First-principles data

Ag₃AsS₄ [Pmn2₁], conduction electrons
functional: HSE06 + spin-orbit coupling
thermopower S with 1e+18 carriers/cm³ at 900 K: -450 μV/K
thermopower S with 1e+19 carriers/cm³ at 900 K: -258 μV/K
thermopower S with 1e+20 carriers/cm³ at 900 K: -109 μV/K

AgO₄Ru [I4₁/a]
functional: DFT-r2SCAN
formation energy per atom: -0.66 eV/atom